{"compound": "KSb", "space_group": "P2_1/c, No. 14", "system": "(010) surface, t_film = 10.6 Å", "method": "PBE+D3", "ionization potential (IP) [eV]": 3.13}
{"compound": "HgSb2O6", "space_group": "P-31m, No. 162", "method": "r2SCAN", "E_f [eV/atom]": -1.35}
{"compound": "Rh2Bi", "space_group": "Fm-3m, No. 225", "system": "lead-for-bismuth substitution, on 1 of 8 sublattice sites", "method": "PBEsol", "energy of substitution [eV]": 0.56}
{"compound": "NaGeI3", "space_group": "P2_1/m, No. 11", "system": "2D sheet, number of layers: 1", "method": "MACE-MPA-0+D3(BJ) (machine-learned potential)", "cleavage energy Ecl [J/m^2]": 0.31}
{"compound": "SrSnP", "system": "(100)-oriented slab, roughly 9 angstroms thick, using the ordered phase's crystallographic axes, outermost tin atoms replaced by antimony", "method": "PBEsol", "density of electronic states g(E) within roughly 0.2 eV on either side of the Fermi level [states/eV per atom]": 0.448}
{"compound": "Zr2TiGeO8", "space_group": "Pmmm, No. 47", "system": "lanthanum-for-zirconium substitution (site 1 of 2), 25% La substitution", "method": "PBE", "unit-cell edge length a [Å]": 3.184, "cell length b [Å]": 6.705, "lattice parameter c [Å]": 6.911, "⟨dNN⟩ (dopant site, 6-fold coordination) [Å]": 2.329, "volume change per atom [%]": 5.261}
{"compound": "Li3Ag", "space_group": "Fm-3m, No. 225", "system": "(110) surface, t_film = 11.3 Å", "method": "PBEsol", "remark": "doubtful", "density of electronic states g(E) within roughly 0.2 eV on either side of the Fermi level [states/eV per atom]": 0.432}
{"compound": "Fe2Ni3", "space_group": "R-3m, No. 166", "system": "neutral nickel vacancy (next to 12 Ni), supercell size: 35 atoms", "method": "PBE", "average outward relaxation of the first-neighbor shell around the defect [Å]": -0.017, "largest displacement magnitude among host-lattice atoms [Å]": 0.025}